Computed values

At the RPBE+D4 level, luzonite Ga3AlAs4 [P-43m] (+2.4% biaxial strain in the (001) plane) shows a CBM effective mass of 0.06 m0.
At the DFT (r2SCAN) level, ordered Cs0.5Na1.5S [C2/m, monoclinic] shows a CBM effective mass of 0.36 m0.
According to DFT-PBEsol, In2AlAs3 [Cc, monoclinic] has a CBM effective mass of 0.03 m0.
According to PW91, Li2AgCl3 [Immm] (+1.6% biaxial strain in the (100) plane) has a CBM effective mass of 0.44 m0.